First-principles data

The Hf–Y complex (HfZr–YZr) in baddeleyite (ZrO₂) (charge -1, atom: O with 2 Zr at 2.14 to 2.22 Å, 1 Hf at 2.18 Å and 1 Y at 2.25 Å, 2.2 Å from the defect) was studied in DFT (r2SCAN), where its ground-state Bader charge of O equals -1.37 e and its Δq_Bader(O) relative to the pristine bulk equals -0.01 e.

A surface O atom (bonded to 2 Hf, and to C of the adsorbate; level with the adsorbate-free surface's top heavy atom) beside intact adsorbed C2H4 on bare monoclinic HfO2(001) (coverage 0.95 per nm²) was studied in r2SCAN on r2SCAN+rVV10 geometries (remark: the surface is metastable, as it has a lower form; a bond of the surface opens), where its ground-state Bader charge of O equals -1.25 e and its Bader charge of O with the core hole (hole charge included) equals -0.74 e.

Within DFT (r2SCAN), the H–H complex (Hᵢ–Hᵢ) in A-type La₂O₃ (charge state 0) is found to have a 6-atom average of the O net atomic charge (Bader) at 2.5 Å from the defect center of -1.36 e, a 6-atom average of the La net atomic charge (Bader) at 2.8 Å from the defect center of 2.09 e, a 2-atom average of the O net atomic charge (Bader) at 3.1 Å from the defect center of -1.44 e and a 2-atom average of the La net atomic charge (Bader) at 4.8 Å from the defect center of 2.08 e.

A surface O atom (bonded to Si, and to W of the adsorbate; 0.3 Å below the adsorbate-free surface's top heavy atom) beside the adsorbed product of the step O-WCl4* + H2S → O-WCl3(SH)* + HCl (earlier: WCl5 binds at O-H and loses Cl as HCl) on (101) surface of α-cristobalite SiO₂ with a single-silanol density of 4.9 nm⁻² (at a coverage of 0.61/nm²) was studied in r2SCAN on r2SCAN+rVV10 geometries (remark: the product may have lower forms), where its ground-state Bader charge of O equals -1.28 e and its Bader charge of O with the core hole (hole charge included) equals -0.79 e.

Within DFT (r2SCAN), the Y–Y complex (YZr–YZr) in ordered Hf₀.₅Zr₀.₅O₂ [Pc] (ferroelectric orthorhombic phase with alternating (001) planes of Hf and Zr, q = 0) is found to have a 2-atom average of the O net atomic charge (Bader) at 3.1 Å from the defect center of -1.35 e, an atoms-in-molecules (AIM) charge of one oxygen atom 3.3 Å from the defect's center of -1.30 e, an atoms-in-molecules (AIM) charge of one oxygen atom 3.7 Å from the defect's center of -1.34 e, an atoms-in-molecules (AIM) charge of one oxygen atom 3.9 Å from the defect's center of -1.35 e, a 3-atom average of the O net atomic charge (Bader) at 4.0 Å from the defect center of -1.35 e and an atoms-in-molecules (AIM) charge of one oxygen atom 4.2 Å from the defect's center of -0.72 e.

Within r2SCAN on r2SCAN+rVV10 geometries, a surface O atom (bonded to 3 Al, and to Ti of the adsorbate; 2.6 Å below the adsorbate-free surface's top heavy atom; one of 3 alike) beside the adsorbed product of the step O-H* + Ti(OiPr)4 → O-Ti(OiPr)3* + iPrOH on chlorinated α-Al2O3(0001), with 5.1 terminal Cl and 5.1 bridging OH per nm² (coverage 0.73 per nm²) (remark: the product may have lower forms) is found to have a ground-state Bader charge of O of -1.61 e, a Bader charge of O with the core hole (hole charge included) of -0.94 e and an initial-state O 1s CLS range over like atoms (max − min) of 0.44 eV.